Simulation summary

Compound; System; Functional; Result
rearranged form of bare monoclinic ZrO2(001); recoil ejection of O from the surface, kick along the outward normal to the O atom, which has 3 O-Zr bonds to the surface and lies 1.62 Å below the highest atom, 1.07 nm² cell at 0 K, one trajectory after a recoil of 12.44 eV; r²SCAN molecular dynamics; "height of the O atom above its initial position at 4.45 fs 0.54 Å; height of the O atom above its initial position at 9.11 fs 1.08 Å; height of the O atom above its initial position at 13.29 fs 1.52 Å; height of the O atom above its initial position at 19.02 fs 2.05 Å; height of the O atom above its initial position at 25.66 fs 2.58 Å; height of the O atom above its initial position at 31.9 fs 3.02 Å"
aminated monoclinic HfO2(001), with 3.8 bridging NH2 and 3.8 bridging OH per nm²; recoil ejection of O from the surface, kick along the outward normal to the O atom, which has 3 O-Hf bonds to the surface and lies 2.63 Å below the highest atom, 1.06 nm² cell at 0 K, one trajectory after a recoil of 12.42 eV; r²SCAN molecular dynamics; "height of the O atom above its initial position at 4.45 fs 0.54 Å; height of the O atom above its initial position at 9.15 fs 1.08 Å; height of the O atom above its initial position at 13.42 fs 1.52 Å; height of the O atom above its initial position at 19.33 fs 2.05 Å; height of the O atom above its initial position at 26.44 fs 2.58 Å; height of the O atom above its initial position at 33.15 fs 3.03 Å"